Simulation summary

[r²SCAN] TlSbS2 [R3]: net magnetic moment = 0.0 μB/atom
[r²SCAN+rVV10] Cs2TlAsBr6 [R-3]: density = 4.64 g/cm³, cohesive energy = 2.82 eV/atom
[r²SCAN] LaCo5P3 [Cmcm]: density = 7.42 g/cm³, energy above competing phases = -5 meV/atom, cohesive energy = 4.91 eV/atom, states at Fermi level = 0.43 per eV per atom; vs expt.: density 7.22 g/cm³ (X-ray density, X-ray diffraction)
[HSE] BaPoO3 [R-3c]: volume = 17 Å³/atom
[r²SCAN+rVV10] NaYCl4 [P-1]: lowest optical vibration = 61 cm⁻¹, highest vibration at Γ, with the longitudinal shift = 328 cm⁻¹, frequency of Na in step with its own copies = 145 cm⁻¹
[HSE] MgTeO4 [Cmmm]: calculated band gap = 2.8 eV
[r²SCAN] Li2AlSi2 [I41/amd]: net magnetic moment = 0.0 μB/atom
[r²SCAN+rVV10] Cs2SnI2Cl2 [Fmm2]: net magnetic moment = 0.0 μB/atom
[r²SCAN+rVV10] BCl3 [P63/m]: density = 1.96 g/cm³, energy above competing phases = -419 meV/atom, cohesive energy = 3.73 eV/atom; vs expt.: BCl3 (hexagonal, P63): density 1.8 g/cm³ (calculated from crystal structure)
[r²SCAN+rVV10] YCBr [C2/m]: calculated band gap = 0.0 eV; vs expt.: band gap 0 eV (a metal, no gap)
[GGA-PBEsol] CaAg5P [P4/nmm], compare: mixture: volume in PBEsol = 17.99 Å³ per atom, formation energy in PBEsol = -0.302 eV per atom
[GGA-PBEsol] HfBF [P-3m1]: formation energy = -2.0 eV/atom
[a switching path (energies and Berry phases in r²SCAN)] WO3 [P63]: ideal switching field = 4.5 MV/cm
[r²SCAN] La3URu3 [R3c]: formation energy = -0.3 eV/atom
[r²SCAN] KSbTe2 [R-3m]: net magnetic moment = 0.0 μB/atom
[r²SCAN] CaThGa4 [P6/mmm]: resistivity at 300 K of a square wire 8 nm wide in r2SCAN = 68.3 μΩ cm
[Boltzmann equation in PET-MAD, on a structure that the potential relaxed and DFT didn't] RbLa2CuTe4 [Cmcm], temperature: 300: share of the lattice thermal conductivity that is tunnelling between modes at 300 K by the Boltzmann equation in a learned potential = 13 %, share of the heat-carrying phonons' scattering that is by four-phonon collisions at 300 K by the Boltzmann equation in a learned potential = 15 %, free path beyond which half of the heat is carried at 300 K by the Boltzmann equation in a learned potential = 13.8 nm
[r²SCAN+rVV10] LaCuS2 [P21/c]: density = 5.42 g/cm³, cohesive energy = 5.34 eV/atom; vs expt.: density 5.29 g/cm³ (monoclinic, single crystal, directly measured density)
[r²SCAN] LiOs2Be7Si2 [Cm]: volume = 10 Å³/atom
[r²SCAN+rVV10] PdAl2 [Fm-3m]: formation energy = -0.6 eV/atom
[r²SCAN+rVV10] RaI2 [Fm-3m], temperature: 300: share of the heat-carrying phonons' scattering that is by four-phonon collisions at 300 K by the Boltzmann equation in r2SCAN = 14 %, free path beyond which half of the heat is carried at 300 K by the Boltzmann equation in r2SCAN = 10.7 nm
[r²SCAN+rVV10] Bi3Te2Cl5 [P3]: density = 5.24 g/cm³, energy above competing phases = 47 meV/atom, cohesive energy = 2.79 eV/atom
[r²SCAN+rVV10] Ti2N2Se [Immm]: calculated band gap = 0.2 eV
[r²SCAN, of the electrons alone, at long wavelengths] CaTaO2N [Pmc21]: refractive index = 2.472, birefringence = 0.429
[Boltzmann equation in r²SCAN, with Y's mass set to 165] PrYO2Te [P4/nmm], temperature: 300, mass of: Y, mass: 165.0: mean lattice thermal conductivity at 300 K by the Boltzmann equation in r2SCAN, with one element's mass changed = 4.07 W/(m K), lattice thermal conductivity in its best direction at 300 K by the Boltzmann equation in r2SCAN, with one element's mass changed = 5.48 W/(m K), lattice thermal conductivity in its worst direction at 300 K by the Boltzmann equation in r2SCAN, with one element's mass changed = 1.26 W/(m K), ratio of the best direction's lattice thermal conductivity to the worst's at 300 K by the Boltzmann equation in r2SCAN, with one element's mass changed = 4.37, mean lattice thermal conductivity with one isotope of each element at 300 K by the Boltzmann equation in r2SCAN, with one element's mass changed = 4.10 W/(m K), mean width of the phonons, as a share of their frequency, at 300 K by the Boltzmann equation in r2SCAN, with one element's mass changed = 2.1 %
[Boltzmann equation in PET-MAD, on a structure that the potential relaxed and DFT didn't] K2ThO3 [C2/m], temperature: 300: share of the lattice thermal conductivity that is tunnelling between modes at 300 K by the Boltzmann equation in a learned potential = 25 %, share of the heat-carrying phonons' scattering that is by four-phonon collisions at 300 K by the Boltzmann equation in a learned potential = 26 %, free path beyond which half of the heat is carried at 300 K by the Boltzmann equation in a learned potential = 3.3 nm
[r²SCAN] Re3SnSbAs5 [Fmm2]: electronic permittivity = 21.97
[r²SCAN+rVV10] 1T-TaS2 [P-3m1]: spin polarisation of the current, negative for the minority spin = 0.0 %, root-mean-square Fermi velocity = 5.87 10⁵ m/s, lowest plasma frequency of any direction = 1.83 eV, resistivity times mean free path = 13.5 10⁻¹⁶ Ω m², resistivity times mean free path, along the best axis = 9.5 10⁻¹⁶ Ω m², resistivity times mean free path, along the worst axis = 82.0 10⁻¹⁶ Ω m²
[r²SCAN] Li3CaCu2 [Cmmm]: formation energy = 0.0 eV/atom
[r²SCAN+rVV10] K3Cu3N2 [R-3m]: volume = 17 Å³/atom
[GGA-PBEsol] Sc4CS3 [R-3m]: resistivity at 300 K of a square wire 8 nm wide = 47.3 μΩ cm
[Boltzmann equation in r²SCAN, with Ga's mass set to 102.9] Cu2GaRhO4 [R-3m], temperature: 300, mass of: Ga, mass: 102.9: share of the lattice thermal conductivity that is tunnelling between modes at 300 K by the Boltzmann equation in r2SCAN, with one element's mass changed = 1 %, share of the heat-carrying phonons' scattering that is by four-phonon collisions at 300 K by the Boltzmann equation in r2SCAN, with one element's mass changed = 14 %, free path beyond which half of the heat is carried at 300 K by the Boltzmann equation in r2SCAN, with one element's mass changed = 127.3 nm